Zr3Ge (P42/n): theory against experiment

Band gap: experiment: 0 eV (tP32 (Ti3P), a metal, no gap) | calculated: r2SCAN+rVV10 0.00 eV; LDA 0.00 eV; r²SCAN 0.00 eV